Computed values

Calculations on the reactant complex of the gas-phase oxidative addition Ru(PhEt) + HI → RuH(PhEt)I (triplet; PhEt: ethylbenzene) with r2SCAN-D4//ωB97X-D3(BJ) (ωB97X-V for some structures) (remark: not checked against measurements) yield a relative enthalpy at 298 K (vs. separated reactants) of -89.7 kJ mol⁻¹.

With DFT-HSE06, we obtain for interstitial N in a metal/insulator/metal stack of amorphous SiO2 between W(110) electrodes, with 1.8 more O per nm² (1.3 Å from the outermost atomic plane of the electrode at interface 1, 8.8×10¹³ cm⁻²) (remark: one site in one model; not checked against measurements) a defect formation energy at the electrode Fermi level, referenced to N2 molecules of -1.56 eV.

With ωB97X-D3(BJ), we obtain for gaseous GeH3Br⁻ (doublet, anion of: bromogermane) a Hirshfeld charge on Ge of -0.05 e, a least positive Hirshfeld partial charge among the hydrogen atoms of -0.14 e, a max. Hirshfeld charge on one H atom of -0.12 e, a Hirshfeld charge on Br of -0.58 e, a Hirshfeld ρs(Ge) of 0.59 and a lowest Hirshfeld spin population on a single H atom of 0.03.

Calculations on the Br–Hg pair (neutral atoms, isolated) (lowest state found, referenced to the free atoms) with scalar-relativistic r2SCAN (remark: not checked against measurements) yield an interaction energy at a separation of 2.4 Å of -0.975 eV.

With rev-vdW-DF2//r2SCAN+rVV10, we obtain for the reaction O-H* + HfCl4 → O-HfCl3* + HCl (first ligand exchange) on bixbyite Y2O3(111) with a bridging hydroxyl coverage of 3.1 OH/nm² (A = 1.94 nm² per surface cell) (remark: r2SCAN+rVV10 missed its lab check on barriers; a barrierless path may exist; a lower path may exist; other bonds change too; the saddle may be that of another motion) a ΔE‡_rev (adsorbed products) of 0.10 eV and an energetic span of the reaction path, desorption included (largest rise from any state to a later one) of 1.74 eV.

Calculations on a C atom (in CH3S; bonded to 3 H and S) of reacted MeSH (split into CH3S (on Co) and H (on Co)) on bare Co(0001) (coverage 1.19 per nm²) with RPBE ΔSCF on r2SCAN+rVV10 geometries (remark: its lab check passed, but had no case like this; other products may be lower) yield a C 1s binding energy (referenced to the Fermi level, calibrated to one measured line) of 284.79 eV.

With r2SCAN+rVV10, we obtain for the reaction Cl* + H* → HCl (ligand's removal by adsorbed hydrogen; following HCl → Cl* + H*) on bare Ir(111) (1.02 nm² cell) a net charge of the reacting Cl atom from Bader analysis of the transition state of -0.30 e and a net charge of the reacting H atom from Bader analysis of the transition state of 0.31 e.

Calculations on the gas-phase dissociative ionization e⁻ + AsCl2(NEt2) → AsCl2 + NEt2⁺ (rearranged) + 2 e⁻ with ωB97M-V//ωB97X-D3(BJ) (remark: not checked against measurements) yield a thermochemical onset at 0 K of 7.61 eV.

Calculations on bilayer HfS2 stacked AbC AcB with one layer rotated in plane by 180° (under a normal load of 1 GPa, stacking sequence read from the bottom, uppercase = anion) with HSE06 on r2SCAN+rVV10 geometries (remark: not checked against measurements) yield a valence-band maximum (VBM) at Γ vs. vacuum above the slab of -6.974 eV, a proportion of the valence-band-edge state localised in layer 1 from the bottom of 60 %, a proportion of the valence-band-edge state localised in layer 2 from the bottom of 40 %, a CBM energy at the M point referenced to the top-surface vacuum level of -4.941 eV, a layer 1 contribution to the CBM (layers counted from the bottom) of 36 % and a layer 2 contribution to the CBM (layers counted from the bottom) of 64 %.

With LAK, we obtain for Cu3P in P-3m1, trigonal (r2SCAN-relaxed structure) (remark: the lattice has imaginary phonons at 295 K in one or more functionals) a resistivity–mean free path product for transport along a, constant-λ approximation of 12.9 ×10⁻¹⁶ Ω m², a resistivity–mean free path product for transport along c, constant-λ approximation of 18.1 ×10⁻¹⁶ Ω m² and a product of bulk resistivity and electron mean free path ρ0λ (constant λ, conductivity averaged over directions) of 14.3 ×10⁻¹⁶ Ω m².

Calculations on the (11-23) twin plane in WC-type WC with RPBE (remark: not checked against measurements) yield a grain boundary formation energy of 3.737 J m-2.

With ωB97X-D3(BJ), we obtain for the protolytic elimination of CH4 from Al(CH3)3 + CH3OH to form Al(CH3O)(CH3)2 in the gas phase an entropy of activation at 298 K and 1 bar (singlet pathway, from separated reactants) of -160.7 J/(mol K) and a ΔZPVE from the separated reactants to the singlet TS of -1.9 kJ mol⁻¹.

With ωB97M-V/SMD//B3LYP-D4 with no outer waters, we obtain for [Ni(H2PO2)(H2O)5]⁺(aq) (octahedral, triplet, ligand bound by 1 O; ligand, in any protonation state: hypophosphite) a Wiberg bond index between Ni and the ligand O atom of 0.20, a smallest WBI between Ni and a coordinated water molecule of 0.15 and a WBI_max(Ni–OH₂) of 0.17.

With r2SCAN+rVV10, we obtain for an Mo(110) substrate with a pseudomorphic Pd coating a lower principal misfit strain (positive if stretched) (against its own fcc (111)) of -6.7 %, a higher principal misfit strain (positive if stretched) (against its own fcc (111)) of 14.3 % and a biaxial misfit strain relative to bcc (110) at equal atomic volume (tensile positive) of 1.8 %.

With DFT-PBEsol, we obtain for tetragonal (P42/nmc) Hf0.5Zr0.5O2 with Ga on 12.5% of the cation sites and Ta on 12.5% of the cation sites (stress-free, one quasi-random Hf12Zr12Ga4Ta4O64 cell) (remark: not checked against measurements; the tetragonal cell is distorted, and is tetragonal only on average; the cell is held, and may deform if free) a direction-averaged optical permittivity of 5.34.

With r2SCAN+rVV10, we obtain for an N atom (bonded to 2 C and Mo; N-C 1.46 Å, N-Mo 1.96 Å) of intact adsorbed Mo(NMe2)4 on O(2×2)/Ru(0001) surface with hcp-site O at 1/4 ML coverage (surface concentration Γ = 0.99 nm⁻²) (remark: partly dissociated, with a bond stretched by over 18%) a z coordinate relative to the highest non-hydrogen atom of the slab without adsorbate of 2.4 Å.